Calculated properties

[transition-state theory on rev-vdW-DF2//r2SCAN+rVV10] clean TiN (100) facet, reaction ZrCp(NMe2)3 → C11H22N3Zr* + H* (by C-H scission, with the H going to the surface's N; ZrCp(NMe2)3 = (cyclopentadienyl)tris(dimethylamido)zirconium), 1.16 nm² cell, gas at 10 Pa (remark: this method missed its lab check on sticking probabilities; crowded by its periodic images; with estimated vibrations): log10[k(250 °C)/s⁻¹] for the adsorbed precursor state reacting = 1.0
[transition-state theory on rev-vdW-DF2//r2SCAN+rVV10] W (110), bare, reaction Hf(NEtMe)4 → C12H31HfN4* + H* (by C-H scission; Hf(NEtMe)4 = tetrakis(ethylmethylamido)hafnium) at a full inhibitor layer of aniline (bound by aniline → C6H6N* + ½ H2; 2.7 per nm²), 1.48 nm² cell, gas at 10 Pa (remark: not checked against measurements; with estimated vibrations): log10[k(250 °C)/s⁻¹] for the adsorbed precursor state reacting = 1.8
[transition-state theory on HSE06-D3(BJ)//r2SCAN+rVV10] amorphous HfO2 with 6.7 OH per nm², carrying the product of O-H* + MoCp2H2 → O-MoH(C5H5)2* + H2, reaction MoH(C5H5)2* + H2 → MoH2(C5H5)* + CpH, 1.19 nm² cell, gas at 10 Pa (remark: not checked against measurements; a lower path may exist; one patch of a glass that a learned potential made; the reference surface relaxed to a lower form; with estimated vibrations): log10[k(250 °C)/s⁻¹] for the adsorbed precursor state reacting = -4.6
[transition-state theory on optB88-vdW//r2SCAN+rVV10] rutile SnO2(110), hydroxylated (terminal OH: 4.7 nm⁻², bridging OH: 4.7 nm⁻²), reaction O-[C3H9Si]* + HfCl4 → O-HfCl3* + [C3H9Si]Cl at a full inhibitor layer of (dimethylamino)trimethylsilane (bound by SiMe3(NMe2) + H* → SiC3H9* + C2H7N; 2.3 per nm²), less one molecule per cell,, 1.29 nm² cell, gas at 10 Pa (remark: not checked against measurements; from a constrained structure, not a true saddle; sensitive to the slab's thickness; with estimated vibrations): log10[k(250 °C)/s⁻¹] for the adsorbed precursor state reacting = -12.1
[transition-state theory on rev-vdW-DF2//r2SCAN+rVV10] Ru (0001), bare, reaction Ru(tmm)(CO)3 → Ru(tmm)(CO)3* (between the inhibitors; Ru(tmm)(CO)3 = tricarbonyl(trimethylenemethane)ruthenium) at a full inhibitor layer of (tert-butyl)(dimethylamino)dimethylsilane (bound by SiMe2(tBu)(NMe2) → SiC8H20N* + ½ H2; 1.9 per nm²), 1.57 nm² cell, gas at 10 Pa (remark: not checked against measurements; from a constrained structure, not a true saddle; the inhibitors move aside, over an unknown barrier; the top may be a constrained point on the way into the layer; with estimated vibrations): log10[k(250 °C)/s⁻¹] for the adsorbed precursor state reacting = -4.1
[transition-state theory on rev-vdW-DF2//r2SCAN+rVV10] bare Cu(111), reaction HfCp2Me2 → Hf(C5H5)2Me* + Me* (HfCp2Me2 = bis(cyclopentadienyl)dimethylhafnium) at a full inhibitor layer of acetic acid (bound by AcOH → C2H3O2* + ½ H2; 6.7 per nm²), less one molecule per cell,, 1.48 nm² cell, gas at 10 Pa (remark: not checked against measurements; an unconfirmed saddle; the inhibitors move aside, over an unknown barrier; with estimated vibrations): log10[k(250 °C)/s⁻¹] for the adsorbed precursor state reacting = -3.6
[transition-state theory on optB88-vdW//r2SCAN+rVV10] Cu2O(100) model of the Cu native oxide, with 5.6 bridging OH sites per nm², reaction HfCl4 → HfCl3* + Cl* at a full inhibitor layer of aniline (bound by aniline + OH* → C6H6N* + H2O; 4.2 per nm²), less one molecule per cell,, 1.43 nm² cell, gas at 10 Pa (remark: not checked against measurements; a lower path may exist; from a constrained structure, not a true saddle; the top may be a constrained point on the way into the layer; with estimated vibrations): log10[k(250 °C)/s⁻¹] for the adsorbed precursor state reacting = 6.6, log10(k_rev/s⁻¹) at 250 °C = 1.1
[transition-state theory on rev-vdW-DF2//r2SCAN+rVV10] hydroxylated w-ZnO(0001) with 5.6 bridging OH nm⁻², reaction O-H* + HfCl4 → O-HfCl3* + HCl at a full inhibitor layer of aniline (bound by aniline + OH* → C6H6N* + H2O; 4.9 per nm²), less one molecule per cell,, 1.44 nm² cell, gas at 10 Pa (remark: not checked against measurements; from a constrained structure, not a true saddle; the polar slab has an unscreened field; the reference layer relaxed to a lower form; the true top may be higher; with estimated vibrations): log10[k(250 °C)/s⁻¹] for the adsorbed precursor state reacting = -2.3
[transition-state theory on rev-vdW-DF2//r2SCAN+rVV10] Mo(110) with a (2×1) overlayer of 0.5 ML O in threefold hollow sites, reaction Hf(NMe2)4 → HfC6H18N3* + C2H6N* (Hf(NMe2)4 = tetrakis(dimethylamido)hafnium) at a full inhibitor layer of butanethiol (bound by BuSH → C4H9S* + ½ H2; 5.0 per nm²), 1.82 nm² cell, gas at 10 Pa (remark: not checked against measurements; from a constrained structure, not a true saddle; the inhibitors move aside, over an unknown barrier; with estimated vibrations): log10[k(250 °C)/s⁻¹] for the adsorbed precursor state reacting = -54.3
[transition-state theory on optB88-vdW//r2SCAN+rVV10] wz-CoO(0001) with 5.7 bridging OH nm⁻², as a model of the native oxide on cobalt, reaction O-H* + Ru(EtCp)2 → O-Ru(EtCp)* + EtCpH (Ru(EtCp)2 = bis(ethylcyclopentadienyl)ruthenium) at a full inhibitor layer of 3-hexyne (bound by hexyne + H* → C6H11*; 2.8 per nm²), less one molecule per cell,, 1.40 nm² cell, gas at 10 Pa (remark: not checked against measurements; this method nearly closes the oxide's gap; with estimated vibrations): log10[k(250 °C)/s⁻¹] for the adsorbed precursor state reacting = -10.7
[transition-state theory on rev-vdW-DF2//r2SCAN+rVV10] a-SiO2 with a surface OH coverage of 4.1 per nm², reaction Si(OH)(OtBu)3 → C12H27O4Si* + H* (by O-H scission; Si(OH)(OtBu)3 = tris(tert-butoxy)(hydroxy)silane) at a full inhibitor layer of (dimethylamino)trimethylsilane (bound by SiMe3(NMe2) + H* → SiC3H9* + C2H7N; 2.8 per nm²), less one molecule per cell,, 1.45 nm² cell, gas at 10 Pa (remark: not checked against measurements; one patch of a glass that a learned potential made; the slab has a lower form; with estimated vibrations): log10[k(250 °C)/s⁻¹] for the adsorbed precursor state reacting = -4.5
[transition-state theory on rev-vdW-DF2//r2SCAN+rVV10] amorphous MoO3 with 4.1 OH per nm² (a model of molybdenum's native oxide), carrying the product of Ru(PhEt)(Et-chd) → Ru(PhEt)* + Et-chd, reaction Ru(PhEt)* + H2 → RuH(PhEt·H)*, 1.46 nm² cell, gas at 10 Pa (remark: not checked against measurements; a lower path may exist; a structure isn't fully relaxed; an approximate top, which may be no true saddle; includes a rearrangement of the surface; its electronic state is in doubt; one patch of a glass that a learned potential made; the precursor's own reaction is doubtful; with estimated vibrations): log10[k(250 °C)/s⁻¹] for the adsorbed precursor state reacting = 4.8
[transition-state theory on rev-vdW-DF2//r2SCAN+rVV10] a-Al2O3 with a surface OH coverage of 7.2 per nm², reaction [C2H5O]* + Mo(NtBu)2(NMe2)2 → NMe2* + [C2H5O]Mo(NtBu)2(NMe2) (Mo(NtBu)2(NMe2)2 = bis(tert-butylimido)bis(dimethylamido)molybdenum) at a full inhibitor layer of ethanol (bound by EtOH + OH* → C2H5O* + H2O; 5.4 per nm²), less one molecule per cell,, 1.11 nm² cell, gas at 10 Pa (remark: not checked against measurements; crowded by its periodic images; from a constrained structure, not a true saddle; one patch of a glass that a learned potential made; the constraint may raise the top; the slab has a lower form; with estimated vibrations): log10[k(250 °C)/s⁻¹] for the adsorbed precursor state reacting = -8.4
[transition-state theory on HSE06-D3(BJ)//r2SCAN+rVV10] β-Si3N4(0001) with 6.0 OH and 6.0 NH per nm², carrying the product of O-H* + Mo(MeCp)(CO)2(NO) → O-Mo(CO)2(NO)* + MeCpH, reaction Mo(CO)2(NO)* + H2 → MoH(CO)2(NO)* + H* (with that H on an atom that held the fragment), 1.50 nm² cell, gas at 10 Pa (remark: not checked against measurements; the precursor's own reaction is doubtful; the slab has a lower form; with estimated vibrations): log10[k(250 °C)/s⁻¹] for the adsorbed precursor state reacting = 2.9
[transition-state theory on rev-vdW-DF2//r2SCAN+rVV10] bare cubic TaN(100), distorted, reaction HfCl4 → HfCl3* + Cl* at a full inhibitor layer of acetic acid (bound by AcOH → C2H3O2* + ½ H2; 5.2 per nm²), 1.54 nm² cell, gas at 10 Pa (remark: not checked against measurements; its electronic state is in doubt; the ideal slab's distortion is peculiar to this cell; with estimated vibrations): log10[k(250 °C)/s⁻¹] for the adsorbed precursor state reacting = -8.5
[transition-state theory on ωB97M-V//r2SCAN+rVV10] hydroxylated monoclinic ZrO2(-111), with 4.5 bridging OH per nm², carrying the product of O-H* + MoO2Br2 → O-MoO2Br* + HBr, reaction MoO2Br* + H2 → (MoO2Br·H2)* (with its H-H bond parted), 1.33 nm² cell, gas at 10 Pa (remark: not checked against measurements; with estimated vibrations): log10[k(250 °C)/s⁻¹] for the adsorbed precursor state reacting = -6.6
[transition-state theory on rev-vdW-DF2//r2SCAN+rVV10] Co (0001), bare, reaction CoCp(CO)2 → Co(CO)2* + C5H5* (CoCp(CO)2 = dicarbonyl(cyclopentadienyl)cobalt) at a full inhibitor layer of acetylacetone (enol) (bound by Hacac → C5H7O2* + ½ H2; 2.7 per nm²), 1.47 nm² cell, gas at 10 Pa (remark: not checked against measurements; a higher saddle may lie on the way; an unconfirmed saddle; the inhibitors move aside, over an unknown barrier; with estimated vibrations): log10[k(250 °C)/s⁻¹] for the adsorbed precursor state reacting = -10.9
[transition-state theory on optB88-vdW//r2SCAN+rVV10] clean p(2×2)-reconstructed Ge(100) surface with asymmetric dimers, reaction Si2H6 → SiH3* + SiH3*, 1.28 nm² cell, gas at 10 Pa (remark: r2SCAN+rVV10 missed its lab check on sticking probabilities; a higher saddle may lie on the way; a lower path may exist; an unconfirmed saddle; with estimated vibrations): log10[k(250 °C)/s⁻¹] for the adsorbed precursor state reacting = 3.1
[transition-state theory on optB88-vdW//r2SCAN+rVV10] bare C54-TiSi2(001), reaction Hf(NMe2)4 → C8H23HfN4* + H* (by C-H scission; Hf(NMe2)4 = tetrakis(dimethylamido)hafnium) at a full inhibitor layer of pyridine (bound by pyridine → C5H4N* + H*; 3.8 per nm²), less one molecule per cell,, 1.57 nm² cell, gas at 10 Pa (remark: not checked against measurements; from a constrained structure, not a true saddle; its electronic state is in doubt; the slab has a lower form; with estimated vibrations): log10[k(250 °C)/s⁻¹] for the adsorbed precursor state reacting = -8.0, log10(k_rev/s⁻¹) at 250 °C = 3.9, log10 of the reactive sticking coefficient at 250 °C = -16.9
[transition-state theory on optB88-vdW//r2SCAN+rVV10] bare Pt(111), reaction [C2H3O2]* + Hf(NMe2)4 → NMe2* + [C2H3O2]Hf(NMe2)3* (Hf(NMe2)4 = tetrakis(dimethylamido)hafnium) at a full inhibitor layer of acetic acid (bound by AcOH → C2H3O2* + ½ H2; 7.2 per nm²), less one molecule per cell,, 1.67 nm² cell, gas at 10 Pa (remark: not checked against measurements; from a constrained structure, not a true saddle; with estimated vibrations): log10[k(250 °C)/s⁻¹] for the adsorbed precursor state reacting = -23.5